First-principles data

## gaseous WCl5(NiPr2)⁺, doublet, cation of: pentachloro(diisopropylamido)tungsten
ωB97X-D3(BJ) results
remark: the ion is at best metastable
shortest W-Cl distance (center to ligand): 2.211 Å
longest W-Cl distance (center to ligand): 2.253 Å
W-N distance: 2.234 Å
smallest Cl-W-Cl angle: 89 degrees
largest Cl-W-Cl angle: 176 degrees
smallest Cl-W-N angle: 81 degrees